Task: estimate the ωB97M-V//ωB97X-D3(BJ) result for gaseous HfCp2Me (name: bis(cyclopentadienyl)(methyl)hafnium).
Answer: change in the cation's energy on relaxing from the neutral's geometry -0.06 eV

Q: What does DD-PBE0 give for amorphous gallium zinc oxide (Ga:Zn = 1:2 in atomic ratio) with interstitial fluorine (site of a twofold-coordinated fluoride anion at charge -1, F–Zn distances of 2.03 and 2.16 Å, Fermi energy at the conduction band edge, with respect to ½F2) (remark: a learned potential made the glass; not checked against measurements; one site in one model)?
A: The formation energy (charge -1) is -3.75 eV.

Task: estimate the r2SCAN+rVV10//rev-vdW-DF2 result for the reaction MoO2I2* + BH2* → MoO2I* + BH2I* on Mo(321) (remark: the same calculation in rev-vdW-DF2 missed its lab check; only an estimate, as no saddle converged).
Answer: activation barrier from the separately adsorbed reactants 1.65 eV

Q: What does DFT-HSE06 give for substitutional Te on the O site in monoclinic gallia (on O bonded to 3 Ga at 1.91 Å on average, magnetization 0 μB per cell at charge +6 and 1 μB per cell at charge +5, not the lowest-energy form at charge +6) (remark: it has rearranged away from the named sites; the same atoms are lower as another defect; one charge is never the lowest (negative U); an unsure charge correction)?
A: The mass-weighted displacement ΔQ between the charge states (+6/+5) is 3.75 amu^½ Å and the largest displacement of an atom between the charge states (+6/+5) is 0.45 Å.

Task: estimate the RPBE//r2SCAN+rVV10 result for the reaction H(g) + H* → H2(g) (abstraction by a radical) at a surface Si atom on H-covered 4H-SiC(11-20) (1.07 nm² cell) (remark: r2SCAN+rVV10 missed its lab check on barriers; no saddle was found).
Answer: overall barrier (largest rise from any state to a later one, desorption included) 0.00 eV

Q: What does DFT-r2SCAN give for an O atom (bonded to 1 In and 2 Ga; to 2 In and 2 Ga without the defect; 2.28 Å from the defect) at interstitial H (charge -1; as H on metal; nearest metals Ga at 1.6 Å, In at 2.5 Å, In at 2.5 Å, Zn at 2.6 Å and Ga at 2.6 Å) in low-density amorphous InGaZnO4 (5.53 g/cm³) (remark: such values missed their lab check; a learned potential made the glass; usually not the lowest form at this charge; the sign means little, as η is near 1)?
A: The quadrupole coupling C_Q of ¹⁷O is -3.03 MHz and the field-gradient asymmetry η is 0.95.

Task: estimate the DFT-HSE06 result for an N atom (bonded to 1 Al at 1.81 Å and 2 Ga at 1.85 Å; 3.7 Å from the defect's centre; 1.0 Å into the Al0.25Ga0.75N from the interface at the N face (000-1) of Al0.25Ga0.75N) at an N vacancy (charge -1; 2.3 Å into the amorphous Si3N4 from the interface at the N face (000-1) of Al0.25Ga0.75N) in a stack of Si3N4 on the polar faces of Al0.25Ga0.75N (remark: one small model of the interface; includes a wider rearrangement of the stack; a bond of the stack has broken).
Answer: intrinsic-atomic-orbital (IAO) charge of N (ground state) -1.00 e

Q: What does transition-state theory on optB88-vdW//r2SCAN+rVV10 (no better than guessing on published processes) give for the initial uptake of tricarbonyl(trimethylenemethane)ruthenium after the inhibitor butanal (100 Pa; a full layer wherever it stays) on clean TiN(100) versus NH2/NH-terminated amorphous Si3N4 (4.3 and 4.3 nm⁻², respectively) (at 10 Pa precursor) (remark: r2SCAN+rVV10 missed its lab check on sticking probabilities; first steps on ideal surfaces, not a film's selectivity; one patch of a glass that a learned potential made; the limits are for a further step that takes 1 s or no time; the slab has a lower form; this approach missed its lab check on selectivity; uptake on TiN(100) is rough)?
A: The lower limit of log10 of the uptake rate on TiN(100) over that on Si3N4 (150 °C) is -21.1, the lower limit of log10 of the uptake rate on TiN(100) over that on Si3N4 (250 °C) is -18.1, the lower limit of log10 of the uptake rate on TiN(100) over that on Si3N4 (350 °C) is -17.2, the upper limit of log10 of the uptake rate on TiN(100) over that on Si3N4 (150 °C) is -16.2, the upper limit of log10 of the uptake rate on TiN(100) over that on Si3N4 (250 °C) is -12.7 and the upper limit of log10 of the uptake rate on TiN(100) over that on Si3N4 (350 °C) is -10.5.

Q: What does DFT-r2SCAN give for cleavage on the (110) plane of magnesia (space group #225) (cleavage across an interplanar gap of 1.48 Å, exposing Mg and O atoms on each side)?
A: The rigid separation energy (at a rigid opening of 0.15 Å) is 0.163 J/m², the rigid separation energy (at a rigid opening of 0.3 Å) is 0.552 J/m², the rigid separation energy (at a rigid opening of 0.45 Å) is 1.056 J/m², the rigid separation energy (at a rigid opening of 0.56 Å) is 1.453 J/m², the rigid separation energy (at a rigid opening of 0.6 Å) is 1.597 J/m² and the rigid separation energy (at a rigid opening of 0.8 Å) is 2.300 J/m².

Q: What does ωB97M-V//ωB97X-D3(BJ) give for gaseous CrCl3 (name: chromium trichloride) (remark: spin-contaminated)?
A: The change in the cation's energy on relaxing from the neutral's geometry is -0.25 eV.

Q: What does DFT-r2SCAN give for vanadium disilicide (space group #180)?
A: The bulk density of states at the Fermi level is 0.635 states/(eV atom).

Task: estimate the r2SCAN-D4/SMD//B3LYP-D4 result for aqueous Si-N scission with HF as the etching species (Si(CH3)(OH)2-NHSiH3 cluster for SiCN) (plus 3 explicit H2O, etchant conc. 1 M, proceeding associatively) (remark: this method missed its lab check).
Answer: Gibbs energy of the reactant complex relative to the separated reactants (25 °C) 21.4 kJ/mol, Gibbs energy of the first transition state relative to the separated reactants (Si-F forms, 25 °C) 44.9 kJ/mol, Gibbs energy of the intermediate relative to the separated reactants (adduct, 25 °C) -2.7 kJ/mol, Gibbs energy of the second transition state relative to the separated reactants (Si-N breaks, 25 °C) 4.6 kJ/mol and Gibbs energy of the product complex relative to the separated reactants (25 °C) -40.0 kJ/mol

Q: What does r2SCAN+rVV10//rev-vdW-DF2 give for CH3-precovered (2.8 nm⁻²), Al-terminated RuAl(100) with adsorbed Al(CH3)3 (supercell area of 1.07 nm²) (remark: the same calculation in rev-vdW-DF2 missed its lab check on clean surfaces)?
A: The adsorption energy (negative if bound) is -1.86 eV and the change in adsorption energy from the clean surface (positive if weaker) is -0.15 eV.

Q: What does rev-vdW-DF2 on r2SCAN+rVV10 geometries give for the reaction Si-O + H2O → Si-OH + H-O of one molecule with one Si-O bond in densified vitreous SiO2 (on average for 3 bonds taken as representative) (remark: barely checked against measurements; the glass is a bond-switching model; probably about 0.2 eV too low, to judge by coupled cluster on molecules; at some sites the attacked bond doesn't fully break)?
A: The transition-state energy (relative to the free gas and the empty glass) is 1.63 eV.

Task: estimate the ωB97M-V//ωB97X-D3(BJ) result for ion-pair production in the gas phase (e + CuFCl → CuF⁺ + Cl⁻ + e) (remark: not checked against measurements).
Answer: thermochemical threshold energy at 0 K 9.66 eV

Q: What does rev-vdW-DF2 give for the band of the bend of OH bonded to two Hf (the lower in wavenumber of 2 such; 4 modes per cell) on aminated monoclinic HfO2(001), with 3.8 bridging NH2 and 3.8 bridging OH per nm² (1.1 nm² surface cell) (remark: such values missed their lab check in r2SCAN+rVV10)?
A: The harmonic wavenumber (intensity-weighted mean) is 846 cm-1.

Q: What does r2SCAN ΔSCF on r2SCAN+rVV10 geometries give for a Xe atom (bonded to Zr of the surface) of reacted XeF2 (split into Xe (on Zr) and 2 × F (on Zr)) on bare m-ZrO2(-111) surface (areal coverage of 0.75 per square nanometer) (remark: its lab check passed, but had no case like this; other products may be lower)?
A: The core-level Xe 3d5/2 binding energy (from the vacuum level of the adsorbate-free surface, calibrated to one measured line) is 675.72 eV.

Task: estimate the transition-state theory on r2SCAN+rVV10 result for the reaction HfCl4 → HfCl3* + Cl* at a full inhibitor layer of thiophene (bound by thiophene → C4H4S*; 2.5 per nm²), less one molecule per cell, on clean (0001) facet of Ru (10 Pa gas pressure, 1.57 nm² cell) (remark: not checked against measurements; an unconfirmed saddle; with estimated vibrations).
Answer: log10 of the reverse rate constant in s⁻¹ (250 °C) 10.4 and log10 of the reaction probability per collision (250 °C) 0.0

Q: What does B2GP-PLYP-D3(BJ)//ωB97X-D3(BJ) give for the gas-phase ion-pair formation e⁻ + In(OiPr) → In⁺ + OiPr⁻ + e⁻ (remark: not checked against measurements)?
A: The thermochemical threshold energy at 0 K is 7.55 eV.

Q: What does r2SCAN+rVV10 in VASP give for ZrCp(NMe2)3 adsorbed on bare C54-TiSi2(001) (coverage 0.64 per nm², intact) (remark: not checked against measurements; the thin slab distorts; the surface is metastable, as it has a lower form; at best metastable, as a reacted form is lower in r2SCAN+rVV10)?
A: The adsorption energy (negative if bound) is -2.54 eV.

Q: What does r2SCAN+rVV10 give for the reaction Si-N + H2O → Si-OH + H-N of one molecule with one Si-N bond in amorphous SiBCN with 8 at.% H (Si28B24N54C8H10 model) (for one 1.74 Å Si–N linkage taken as typical, its attacked Si having 4 bonds to N and its outgoing N having 1 to B and 2 to Si, at 116° and 121° to the linkage) (remark: the glass is a bond-switching model; other bonds change too; this glass's gap and easiest reactions may be those of defects; the attacked bond doesn't fully break)?
A: The zero-point correction to the transition-state energy (relative to the free gas and the empty glass) is -0.01 eV and the zero-point correction to the reaction energy (from the free gas and the empty glass) is 0.13 eV.

Task: estimate the HSE06 ΔSCF on r2SCAN+rVV10 geometries result for an F atom (bonded to C; one of 2 alike) of intact adsorbed CF3COOH on clean (0001)-oriented α-Al2O3 surface (areal coverage of 0.73 per square nanometer) (remark: not checked against measurements; at best metastable, as a reacted form is lower; a bond of the surface opens).
Answer: core-level F 1s binding-energy shift (relative to F bonded to C in gaseous CF3COOH) -0.88 eV

Q: What does r2SCAN+rVV10 give for the antipolar Pbca phase of HfO2 with Sb substituted on 18.8% of the cation sites and 4.69% of the O sites vacant for charge compensation (fully relaxed, single Hf26Sb6O61 SQS) (remark: not checked against measurements; a more distorted form of the stress-free antipolar phase is lower)?
A: The energy relative to the polar Pca21 phase is 17.2 meV per formula unit.

Task: estimate the r2SCAN on r2SCAN+rVV10 geometries result for the 180° domain wall on (010) in polar orthorhombic (Pca21) Hf0.875Ce0.125O2 (with the tetragonal pattern reversed and the polar layers in register, which is locally Pbca, one random arrangement of 168 sites) (remark: not checked against measurements).
Answer: wall energy -28 mJ/m² and mean barrier for the wall to move one step, held flat (with oxygen crossing the cation plane) 295 mJ/m²

Q: What does DFT (LDA) give for polar orthorhombic HfO2 (space group 29) with a cation-site Ce fraction of 6.25% ((001) film with ε_xx = ε_yy = 0% in the film plane, one Hf30Ce2O64 SQS supercell, homogeneous reversal, former spacer layers carrying the polarization afterwards and former polar layers acting as spacers) (remark: the same calculation in r2SCAN+rVV10 missed its lab check; real films switch at far lower fields)?
A: The intrinsic coercive field from the path's steepest slope (forward) is 15.9 MV/cm and the intrinsic coercive field from the path's steepest slope (backward) is 15.9 MV/cm.

Task: estimate the HISS result for interstitial oxygen in amorphous indium gallium zinc oxide (In:Ga:Zn = 2:3:1) (site optimized at q = 0 to a peroxide unit, with In neighbors 2.11 and 2.17 Å from one O and 2.12 and 2.12 Å from the other) (remark: a learned potential made the glass; not checked against measurements, and a related check on crystals missed; one site in one model).
Answer: transition level below conduction band (0/-2) 1.74 eV and transition level above valence band (0/-2) 1.74 eV

Task: estimate the rev-vdW-DF2 result for SiHF(ads) → SiH(ads) + F(ads) on the Ir(111) surface.
Answer: F-Si distance in the transition state (breaking bond) 2.48 Å, magnitude of the transition state's imaginary frequency (rigid slab) 166 cm-1, net Bader charge on the adsorbate in the transition state 0.62 e and zero-point correction to the forward barrier -0.04 eV

Q: What does rev-vdW-DF2 give for CN adlayer on Si-terminated TaSi2(10-12) (supercell area of 1.53 nm²) (remark: not checked against measurements; the surface itself rearranges; lies above a mixture of thinner and denser layers in rev-vdW-DF2)?
A: The mean formation energy per adsorbate (7.9 per nm², against CH4(g), NH3(g) and H2(g)) is 2.38 eV.

Q: What does HSE06-D3(BJ)//r2SCAN+rVV10 give for the etch step (*Ge)2(*GeH)GeH + H2O(g) + NH3(g) → (*Ge)2(*GeH)Ge(OH) + H2(g) + NH3(g) (H2O replacing H, with NH3 as the proton's relay) on H-Ge(100) surface (2×1, 1 H on each dimer atom) (cell area 1.28 nm²) (remark: r2SCAN+rVV10 missed its lab check on barriers)?
A: The activation barrier (from the adsorbed state) is 1.54 eV, the transition-state energy (relative to the separated reactants) is 0.86 eV, the reverse barrier (from the adsorbed products) is 1.21 eV and the overall barrier (largest rise from any state to a later one, desorption included) is 1.54 eV.

Q: What does LAK on r2SCAN geometries give for an O atom (bonded to 1 In and 3 Zn; 3.25 Å from the defect) at interstitial H (charge -1; as H on metal; nearest metals Zn at 1.7 Å, Zn at 1.8 Å, Zn at 2.5 Å, Zn at 2.6 Å and Zn at 3.0 Å) in non-crystalline In-Zn oxide of metal composition In:Zn = 1:3 (remark: such values missed their lab check; a learned potential made the glass; usually not the lowest form at this charge; includes a lasting rearrangement of the glass; the sign means little, as η is near 1)?
A: The quadrupole coupling C_Q of ¹⁷O is -3.16 MHz.

Q: What does rev-vdW-DF2 give for Ru_Ni in NiAl(110) (Al/Ni-terminated, site depth 2.1 Å)?
A: The height of Ru above the clean surface's top atoms is -2.14 Å, the displacement of Ru from the lattice site is 0.01 Å, the distance from Ru to the nearest Al is 2.51 Å, the distance from Ru to the nearest Ni is 2.84 Å, the Bader charge of Ru is -2.54 e and the largest displacement of a host atom is 0.05 Å.

Q: What does PBE0-D3(BJ)/SMD//B3LYP-D4 give for the aqueous Si(OSiH3)2(OH)-NHSiH3 + HF reaction (Si–N cleavage, silicon oxynitride cluster model) (plus 3 explicit H2O, etchant conc. 1 M, proceeding associatively) (remark: this method missed its lab check; the change with temperature is unreliable; ωB97M-V's Si-N barriers are far below those from measured etch rates)?
A: The log10 of the Eyring rate per bond in s⁻¹ (80 °C, 1 mol/L of etchant) is 2.8.